DFT results

When P_Rh at the Σ3 (111)[1-10] STGB in CsCl-type RhAl (solute at the Rh site with the most free volume, 1 atom per 0.61 nm²) is calculated with r2SCAN (remark: not checked against measurements; the solute relaxes over 1 Å off that site), the segregation energy from a substitutional site in bulk RhAl (negative if bound) is -1.52 eV.